When the (112̄0) surface of CrPtTe₂ (P3̄m1, no. 164) (6.2 Å thick film) is calculated with PET-OMat-S (machine-learned potential), the surface energy σ is 0.4 J/m². When the (001) surface of rock-salt SnSe (Fm3̄m, no. 225) (14.9 Å thick film) is calculated with DFT-LDA, the surface energy σ is 0.3 J/m². We ran vdW-DF-C09 on the (112̄0) surface of LaY (P6̄m2, no. 187) (5.3 Å thick film) (remark: doubtful: it includes the strain energy of another functional's geometry) and found that its surface energy σ is 1.2 J/m². We ran GGA-PBEsol on the (10-10) surface of AgCl (P63mc) (3.6 Å film) and found that its surface energy σ is 0.1 J/m².